Q: What does ωB97M-V/SMD//B3LYP-D4 with no outer waters give for aqueous [SnCl4(OH)2]²⁻ (octahedral, singlet)?
A: The WBI_min(Sn–Cl) is 0.52, the largest Wiberg index of any bond between tin and chlorine is 0.56 and the WBI of the Sn–O(hydroxide) bond is 0.56.